DFT results

CoHfLa2O6 in P2_1/c, monoclinic
functional: r2SCAN+U
ΔE to next VB (same spin): 0.00 eV

Mg2NiWO6 in R3
functional: r2SCAN+U
ΔE to next VB (same spin): 0.01 eV

Rb3Sc2NpS6 in C2/m
functional: r2SCAN+rVV10
ΔE to next VB (same spin): 0.12 eV

Li4NpS5 in I4/m, tetragonal
functional: DFT (r2SCAN)
ΔE to next VB (same spin): 0.00 eV

CaNp2O8Zn in Cmmm, orthorhombic
functional: DFT (r2SCAN)
ΔE to next VB (same spin): 0.00 eV

C14H14B2CuN2O8S4 in P-1
functional: r2SCAN+rVV10
ΔE to next VB (same spin): 1.09 eV
absolute energy difference between the majority- and minority-spin VBMs: 0.91 eV

IrO6PtZn in P-31c, trigonal
functional: DFT (r2SCAN)
ΔE to next VB (same spin): 0.00 eV

Ag2F8GaNa in C2/m, monoclinic
functional: DFT (r2SCAN)
ΔE to next VB (same spin): 0.05 eV

ReC2O2I2 in R-3
functional: r2SCAN+rVV10
ΔE to next VB (same spin): 0.01 eV

NaLa2IrO6 in P21/c
functional: DFT (r2SCAN)
ΔE to next VB (same spin): 0.00 eV

CoPd2Rb2S4 in Fmmm, orthorhombic
functional: r2SCAN+rVV10
ΔE to next VB (same spin): 0.26 eV

LuMoO6Ra2 in Immm, orthorhombic
functional: r2SCAN+U
ΔE to next VB (same spin): 1.81 eV

Yb(H2PO2)3 in C2/m
functional: r2SCAN+rVV10
ΔE to next VB (same spin): 0.01 eV
absolute energy difference between the majority- and minority-spin VBMs: 0.34 eV

MnS3Sn2 in Pnma, orthorhombic
functional: r2SCAN+rVV10
ΔE to next VB (same spin): 0.00 eV

Ac3K4PuS8 in R-3m, rhombohedral
functional: r2SCAN+rVV10
ΔE to next VB (same spin): 0.11 eV
absolute energy difference between the majority- and minority-spin VBMs: 1.49 eV

Ca3OsO6 in P21/c
functional: DFT (r2SCAN)
ΔE to next VB (same spin): 0.00 eV

Co2F6Mg in R3, rhombohedral
functional: r2SCAN+U
ΔE to next VB (same spin): 0.00 eV

Br5HgMnRb in C2/c, monoclinic
functional: r2SCAN+U+rVV10
ΔE to next VB (same spin): 0.00 eV

CoIO6Rh in P-31c, trigonal
functional: DFT (r2SCAN)
ΔE to next VB (same spin): 0.01 eV

ordered Rb1.5Li0.5NpSe3 in C2/m, monoclinic
functional: r2SCAN+rVV10
ΔE to next VB (same spin): 0.04 eV

Br6In2V in R3, rhombohedral
functional: r2SCAN+U+rVV10
ΔE to next VB (same spin): 0.01 eV

NiTc2O8 in C2/m
functional: r2SCAN+U+rVV10
ΔE to next VB (same spin): 0.01 eV

O5PuSc in C2/c, monoclinic
functional: DFT (r2SCAN)
ΔE to next VB (same spin): 0.03 eV

F6MnSnTl2 in R-3, rhombohedral
functional: r2SCAN+U
ΔE to next VB (same spin): 0.41 eV

Br4CoPb in Cmcm, orthorhombic
functional: r2SCAN+U+rVV10
ΔE to next VB (same spin): 0.00 eV

PbCrIO6 in P312
functional: DFT (r2SCAN)
ΔE to next VB (same spin): 0.04 eV

LuNpO6Ra2 in Fm-3m, cubic
functional: DFT (r2SCAN)
ΔE to next VB (same spin): 0.63 eV

Ag3CoF6 in P2_1/c, monoclinic
functional: r2SCAN+U
ΔE to next VB (same spin): 0.00 eV

CuLi3Ni2O6 in C2/m, monoclinic
functional: r2SCAN+U
ΔE to next VB (same spin): 0.32 eV

La20Cu9O40 in P-1
functional: DFT (r2SCAN)
ΔE to next VB (same spin): 0.00 eV

LaMn2O5 in Pbam, orthorhombic
functional: r2SCAN+U
ΔE to next VB (same spin): 0.00 eV

Cr2MgO6 in C2/m, monoclinic
functional: r2SCAN+U
ΔE to next VB (same spin): 0.33 eV